ordered In0.25Al0.75As (P-43m), K-for-In substitution, ordered alloy by r²SCAN → shortest K–As bond length, q = 0 2.88 Å, off-center displacement of K (charge state 0) 0.73 Å, shortest K–As bond length, q = -1 2.81 Å, off-center displacement of K (charge state -1) 0.53 Å, shortest K–As bond length, q = -2 2.88 Å, off-center displacement of K (charge state -2) 0.61 Å